Calculated properties

At the MACE-MPA-0 (machine-learned potential) level, CeCu₂LaSn₂ [P-6m2] (remark: without LO-TO splitting) shows a highest Γ-point phonon frequency of 171 cm^-1.
At the DFT-PBEsol level, Al₆PtRh₅ [Cmmm] (remark: without LO-TO splitting) shows a highest Γ-point phonon frequency of 399 cm^-1.
At the PET-MAD-S 1.6+D3(BJ) (machine-learned potential) level, YScGaN3 [Imm2] (remark: without LO-TO splitting) shows a highest Γ-point phonon frequency of 599 cm^-1.
At the PET-MAD-S 1.6 (machine-learned potential) level, BaH₃Ra₂Sc₃Si₃ [R3] (remark: without LO-TO splitting) shows a highest Γ-point phonon frequency of 1046 cm^-1.
According to MACE-MPA-0 (machine-learned potential), Cd₂HgS₂Se [P3m1] (remark: without LO-TO splitting) has a highest Γ-point phonon frequency of 261 cm^-1.
At the GFN1-xTB (tight binding) level, ordered Ge₀.₉Sn₀.₁ [I-4] (remark: without LO-TO splitting) shows a highest Γ-point phonon frequency of 233 cm^-1.
According to DFT-PBEsol, BrCaO₆Rh [P312] (remark: without LO-TO splitting) has a highest Γ-point phonon frequency of 683 cm^-1.
According to PET-OMat-S (machine-learned potential), Sn2ZnBi2 [I4/mmm] (remark: without LO-TO splitting) has a highest Γ-point phonon frequency of 168 cm^-1.